Calculated properties

- H₂PO₄⁻-mediated Si–N bond breaking in the SiF₃-NHSiH₃ cluster model of silicon nitride in water, 3 further explicit waters, etchant at 1 mol/L, associative path: ωB97M-V/C-PCM//B3LYP-D4 (remark: this method missed its lab check; ωB97M-V's Si-N barriers are far below those from measured etch rates) activation free energy at 25 °C (largest rise from the reactants or any earlier minimum) 48.7 kJ mol⁻¹, log10 k (Eyring, per bond, k in s⁻¹, 25 °C, 1 M etchant) 4.3
- monoclinic arsenic triselenide, Si_Se center, on the 4e site with 2 As neighbours at a mean 2.43 Å, in the growth that favours it most, with chemical potentials relative to the elements of -1.05 eV for Si and -0.23 eV for Se: r2SCAN+rVV10 with HSE06 band edges (remark: not checked against measurements) charge-state +2 formation energy (EF at the VB maximum) 1.33 eV, charge-state +1 formation energy (EF at the VB maximum) 2.05 eV, charge-state 0 formation energy (EF at the VB maximum) 2.83 eV, charge-state -1 formation energy (EF at the VB maximum) 3.93 eV, charge-state -2 formation energy (EF at the VB maximum) 5.09 eV, defect formation energy at mid-gap 2.83 eV
- AlPt (space group #198), free-standing 0.95 nm diameter [100] nanowire, 24 atoms per repeat, as Al12Pt12: DFT-r2SCAN (remark: not checked against measurements) formation energy per atom relative to the parent bulk crystal at 0 K 0.734 eV atom⁻¹, excess energy per unit nominal surface area at 0 K 1.93 J m⁻²
- bare Rh(111), O atom (in C4MoO4; bonded to C; O-C 1.14 Å; one of 2 alike) of reacted Mo(CO)6 (split into C4MoO4 (on Rh) and 2 × CO (on Rh)), coverage 1.01 per nm²: PBEsol ΔSCF on r2SCAN+rVV10 geometries (remark: its lab check passed, but had no case like this; other products may be lower; a charge-transfer final state, so the main line may lie higher) EB(O 1s) (EF = 0, calibrated to one experimental line) 531.63 eV
- gas-phase electron-impact dissociative ionization Ru(CO)(N₂) + e⁻ → N₂⁺ + Ru(CO) + 2e⁻: CCSD(T)//ωB97X-D3(BJ) (remark: not checked against measurements) thermodynamic threshold energy at 0 K 16.35 eV
- L12 NbRh₃, (110) top surface, current in that plane and perpendicular to [001], single crystal with fully diffuse surfaces: r2SCAN + a Boltzmann size-effect model (remark: not checked against measurements; its bulk resistivity comes from a calculation that missed its lab check) line resistivity at 295 K (5 nm CD, aspect ratio 1) 27.8 micro-ohm cm, line resistivity at 295 K (10 nm CD, aspect ratio 1) 18.3 micro-ohm cm, line resistivity at 295 K (20 nm CD, aspect ratio 1) 13.3 micro-ohm cm
- electron-induced heterolysis SeH(SH) → SeH⁺ + SH⁻ in the gas phase: r2SCAN-D4//ωB97X-D3(BJ) (remark: not checked against measurements) thermodynamic threshold energy at 0 K 9.95 eV
- gas-phase dissociative ionization e⁻ + CH2=NH → H2CN⁺ (rearranged) + H + 2 e⁻, parent molecule: methanimine: CCSD(T)//ωB97X-D3(BJ) thermodynamic threshold energy at 0 K 11.08 eV
- sapphire (alumina), zirconium interstitial migration, path: the lowest for long-range travel along one line, charge +2: DFT-PBEsol (remark: a rival form or path lies close; not checked against measurements) lowest eigenvalue of the saddle-point elastic dipole tensor relative to the orientation-averaged ground state (positive for lattice expansion) -2.4 eV, intermediate principal component of the activation elastic dipole, saddle point minus orientation-averaged ground state (positive if it expands the crystal) 1.2 eV, largest eigenvalue of ΔPij = Pij(saddle) − ⟨Pij(ground state)⟩ averaged over orientations (positive for lattice expansion) 8.9 eV
- niobium arsenide (NbAs) (space group #109), free-standing 1.18 nm thick (001) film, 8 atomic layers, unlike faces with the top one Nb-terminated, with 8.3 Cl atoms/nm² adsorbed in an ordered layer on the top face: DFT-r2SCAN geometry-optimised interlayer separation (layers 1 and 2 from the top) 1.003 Å, geometry-optimised interlayer separation (layers 2 and 3 from the top) 1.952 Å, geometry-optimised interlayer separation (layers 3 and 4 from the top) 0.993 Å
- non-crystalline In–Ga–Zn oxide with [In]:[Ga]:[Zn] = 2:1:1, 11 non-hydroxyl O atoms (those within 4 Å of the defect) at interstitial H (charge +1; as a hydroxyl; nearest metals In at 2.6 Å, In at 2.8 Å, In at 2.8 Å, In at 3.0 Å and Ga at 3.1 Å): DFT-r2SCAN (remark: not checked against measurements; a learned potential made the glass; without the cell's charged background, about 0.2 eV higher per unit of positive charge) average defect-induced change in the initial-state O 1s binding energy of the same atoms 0.10 eV
- BH₃ adsorbed on the amorphous SiO₂ surface carrying 4.1 OH per square nanometre, coverage 0.69 per nm², intact: HSE06-D3//r2SCAN+rVV10 (remark: the same calculation in r2SCAN+rVV10 missed its lab check; one small patch, and a learned potential made the glass; counts from the monomer, though the vapour can be largely dimers; the surface is metastable, as it has a lower form; at best metastable, as a reacted form is lower in r2SCAN+rVV10) ΔE_ads (negative means binding) -1.01 eV
- TiBr2 adsorbed on Al-terminated γ-TiAl(110): rev-vdW-DF2 (remark: this method missed its lab check) formation energy E_f with respect to solid titanium and gaseous HBr and H₂ -3.88 eV
- gas-phase reaction Al(CH3)ClI → AlCl + CH3I: CCSD(T)//PBE0-D3(BJ) (remark: not checked against measurements) ΔH_rxn at 298 K 256.2 kJ mol⁻¹
- silicon (Si), vanadium at a substitutional site: DD-RSH-CAM (remark: not converged with the cell's size; this method missed its lab check on levels) zero-phonon line for electron capture in charge state 0 0.57 eV, lattice reorganization energy λ (e⁻ capture, initial q = 0) 0.17 eV, avg. phonon energy (e⁻ capture at q = 0) 35 meV, S (Huang–Rhys, lower bound) for e⁻ capture at q = 0 4.8, classical barrier height Eb for radiationless electron capture at defect charge 0 0.24 eV, peak photon energy emitted if electron capture by the 0 charge state is radiative 0.40 eV
- Al(Me-amd)(C₂H₅)₂* dissociation into Al(Me-amd)(C₂H₅)* and C₂H₅* on Al/Ir-terminated IrAl(110), Me-amd: N,N'-dimethylacetamidinate: RPBE//rev-vdW-DF2 (remark: this method puts whole depositions too far uphill) reaction energy for separately adsorbed reactants and products -0.49 eV